Simulation summary

1. interstitial O near the interface of amorphous Al2O3 on amorphous InGaZn4O7, 0.3 Å into the amorphous Al2O3 from interface 2, bonded to 1 Al + 1 O at charge 0, bonded to 2 Al + 1 Ga at charge -2: r2SCAN meta-GGA (remark: one site in one model; a metastable level in HSE06; not converged with the cell's size; the same calculation in HSE06 missed its lab check) (0/-1) charge transition level above the VBM of amorphous InGaZn₄O₇ 0.74 eV, (-1/-2) charge transition level above the VBM of amorphous InGaZn₄O₇ 0.63 eV
2. an O vacancy with added N near the interface of amorphous HfO2 on amorphous InGaZn4O7, 1.8 Å into the amorphous InGaZn4O7 from interface 1: HSE06 hybrid DFT (remark: one site in one model; the glass itself may hold the carrier; includes a wider rearrangement of the stack; this method missed its lab check) (+4/+3) charge transition level above the VBM of amorphous InGaZn₄O₇ 1.61 eV, (+3/-1) charge transition level above the VBM of amorphous InGaZn₄O₇ 2.22 eV